Simulation summary

With r²SCAN+U, we obtain for Ni2PdF8 [C2/m] (calculated at 300 K) a cubic forces at classical thermal displacements percent of harmonic of 17, a four phonon percent of heat carrying phonons scattering of 16 and a tunnelling percent of conductivity of 6.
With r2SCAN, we obtain for triclinic CaGe2O5 (calculated at 600 K) a cubic forces at classical thermal displacements percent of harmonic of 20, a four phonon percent of heat carrying phonons scattering of 11 and a tunnelling percent of conductivity of 20.
Calculations on Cu2MnGaSe4 [I-42m] (calculated at 300 K) with r2SCAN yield a cubic forces at classical thermal displacements percent of harmonic of 24, a four phonon percent of heat carrying phonons scattering of 16 and a tunnelling percent of conductivity of 2.
Calculations on layered monoclinic GeS2 (calculated at 300 K) with r²SCAN+rVV10 yield a cubic forces at classical thermal displacements percent of harmonic of 16, a four phonon percent of heat carrying phonons scattering of 18 and a tunnelling percent of conductivity of 16.
With r²SCAN+rVV10, we obtain for MgBe2Te3 [Cc] (at 600 K) a cubic forces at classical thermal displacements percent of harmonic of 26, a four phonon percent of heat carrying phonons scattering of 20 and a tunnelling percent of conductivity of 2.
Calculations on NiCu3 [Pm-3m] (at 300 K) with r2SCAN yield a cubic forces at classical thermal displacements percent of harmonic of 18, a four phonon percent of heat carrying phonons scattering of 14 and a tunnelling percent of conductivity of 2.
With r²SCAN+rVV10, we obtain for half-Heusler NdPdBi (calculated at 600 K) a cubic forces at classical thermal displacements percent of harmonic of 23, a four phonon percent of heat carrying phonons scattering of 13 and a tunnelling percent of conductivity of 2.
With r²SCAN+U, we obtain for PdVF6 [P-1] (at 600 K) a cubic forces at classical thermal displacements percent of harmonic of 30, a four phonon percent of heat carrying phonons scattering of 22 and a tunnelling percent of conductivity of 18.